Calculated properties

Q: What does ωB97X-D3(BJ) give for gaseous Mo(iPrCp)2H2⁺ (doublet, cation of: dihydridobis(isopropylcyclopentadienyl)molybdenum)?
A: The Hirshfeld spin on each terminal H bound directly to the central Mo is 0.01.